Computed values

According to HLE17, monoclinic S6SnTi2 (#12) has an effective mass of electrons of 0.92 m0. According to r²SCAN, tetragonal CdGaNaO4Zn (#82) has an effective mass of electrons of 0.25 m0. According to GGA-PBEsol, monoclinic BrClH2O2Rb4 (#6) has an effective mass of electrons of 0.40 m0. At the HSE level, SrCdOTe (P63mc) shows an effective mass of electrons of 0.22 m0. At the LDA level, tetragonal Be2HgMgTe4 (#111) (remark: doubtful) shows an effective mass of electrons of 0.12 m0. According to r²SCAN, rhombohedral BaIO6RbSr (#146) has an effective mass of electrons of 0.56 m0. According to rMGGAC, trigonal BrIrTe (#156) has an effective mass of electrons of 1.04 m0. According to GGA-PBEsol, monoclinic Al4As5In4P3 (#8) has an effective mass of electrons of 0.08 m0. According to r²SCAN, rhombohedral AuIRb2 (#160) (remark: doubtful) has an effective mass of electrons of 0.39 m0. At the vdW-DF3-opt2 level, cubic MgSe4Zn3 (#215) shows an effective mass of electrons of 0.11 m0. At the HSE level, orthorhombic Ag2CdSe2Te2Ti (#42) (remark: doubtful) shows an effective mass of electrons of 0.83 m0. According to optPBE-vdW, triclinic HfSe3Sr (#2) (remark: doubtful) has an effective mass of electrons of 0.35 m0. According to HSE06+D3(BJ), monoclinic As2OSe2 (#12) has an effective mass of electrons of 0.59 m0. According to SOGGA11, KAlGeO4 (I-4) has an effective mass of electrons of 0.53 m0. At the HISS level, rhombohedral CdPb2SnTe4 (#160) shows an effective mass of electrons of 0.15 m0. At the MVS level, cubic ClH3Rb4 (#221) shows an effective mass of electrons of 0.52 m0.